DFT results

[rev-vdW-DF2] CHCH2CHC adsorbed on Rh(211): d(C_ads–Rh_surf), shortest = 1.99 angstrom, longest C–C bond in the adsorbed species = 1.53 angstrom, intramolecular C–H bond length of the adsorbed species = 1.10 angstrom